Computed values

The (10-10) surface of FrMnBr3 (P63/mmc) (19.8 Å film) was studied in HSE12s (remark: not the ground state), where its largest local spin magnetic moment μ_spin equals 4.709 μ_B.

the (111) L12 Pd₃Mn surface (8.9 Å film) was studied in HISS, where its largest local spin magnetic moment μ_spin equals 4.608 μ_B.

PtSn₂VS₈ (Cm, #8) was studied in HSE06+D3(BJ), where its largest local spin magnetic moment μ_spin equals 1.117 μ_B.

A Ge-on-O substitution (Ge_O) (6-fold site) in hexagonal lanthanum sesquioxide (1 in 18) was studied in r2SCAN (remark: doubtful: two programs disagree under PBEsol), where its largest local spin magnetic moment μ_spin equals 0.657 μ_B.

double perovskite IrLa₂NaO₆ was studied in N12, where its largest local spin magnetic moment μ_spin equals 1.075 μ_B.

Within r²SCAN+rVV10, the (110) FeLiCs₂Cl₆ surface (Fm-3m, #225) (14.1 Å film) (remark: not the ground state) is found to have a largest local spin magnetic moment μ_spin of 4.047 μ_B.

The (110) surface of Cs2CrF6 (Fm-3m) (6.3 Å film) was studied in r2SCAN, where its largest local spin magnetic moment μ_spin equals 1.699 μ_B.

CrBO₄ (I-4, #82) was studied in vdW-DF-cx, where its largest local spin magnetic moment μ_spin equals 0.900 μ_B.

CuP2O4H4 (P21/c) was studied in LDA, where its largest local spin magnetic moment μ_spin equals 0.000 μ_B.

Within HLE16, a Bi-on-Sn substitution (Bi_Sn) in magnesium hexafluorostannate (MgSnF₆) (R-3, #148) (1 in 4) (remark: doubtful: differences from other cells or methods may come from unequal k-meshes, smearings or other settings) is found to have a largest local spin magnetic moment μ_spin of 0.264 μ_B.

Within HSE06+D3(BJ), TaHf₃VS₁₀ (P3m1, #156) is found to have a largest local spin magnetic moment μ_spin of 1.194 μ_B.

the (110) MnInScSe₃ surface (Cmcm, #63) (3.7 Å film) was studied in HSE06 (remark: not the ground state), where its largest local spin magnetic moment μ_spin equals 4.274 μ_B.

the (11-20) AlCuF₆ surface (R-3, #148) (4.8 Å film) was studied in LDA+U, where its largest local spin magnetic moment μ_spin equals 0.001 μ_B.

the (001) VCsSe₂ surface (C2/c, #15) (10.6 Å film) was studied in HSE06 (remark: doubtful: the run may have ended in a false, metastable or unconverged electronic or spin state), where its largest local spin magnetic moment μ_spin equals 2.157 μ_B.

The (100) surface of GdCuO3 (Pnma) (6.2 Å film) was studied in HISS, where its largest local spin magnetic moment μ_spin equals 6.927 μ_B.

Nd₂CN₂O₂ (P-3m1, #164) was studied in PBEsol+SOC, where its largest local spin magnetic moment μ_spin equals 2.790 μ_B and its highest atom-resolved orbital moment mL in absolute value equals 2.344 μ_B.